Computed values

- HfZrCN (Cm): SCAN (remark: doubtful: it includes the strain energy of another functional's geometry) formation energy -1.59 eV/atom
- Ga₂SiO₅ (Pnnm): SevenNet-l3i5+D3(BJ) (machine-learned potential) formation energy -2.23 eV/atom
- Mo₂W₅Ta (Pm): rev-vdW-DF2 (remark: doubtful: it includes the strain energy of another functional's geometry) formation energy -0.04 eV/atom
- NbTaCN (Cm), Cm atomic arrangement with 62% mixed pairs: PET-OMat-S (machine-learned potential) formation energy -0.76 eV/atom
- NbAl₂MgO₆ (R32): MACE-MPA-0 (machine-learned potential) formation energy -2.76 eV/atom
- Mg₄NSbBr₂ (I-4m2): PET-OMAD-S (machine-learned potential) formation energy -0.73 eV/atom
- Al₄Cr₂O₉ (Pbam): PBE+U formation energy -2.88 eV/atom
- PbGeZrTiO₆ (Pmm2): r2SCAN meta-GGA (remark: doubtful: it includes the strain energy of another functional's geometry) formation energy -2.55 eV/atom
- Nb₅TiN₆ (Cmmm): PET-OMAD-S (machine-learned potential) formation energy -1.32 eV/atom
- VZrHfN₃ (P-3m1), P-3m1 atomic arrangement with 33% mixed pairs: MS2 (remark: doubtful: it includes the strain energy of another functional's geometry) formation energy -1.56 eV/atom
- MnSiP (Cmce): DFT (PBE) formation energy -0.31 eV/atom
- GaCuAsCl (I2₁2₁2₁): r2SCAN meta-GGA (remark: doubtful: it includes the strain energy of another functional's geometry) formation energy -0.36 eV/atom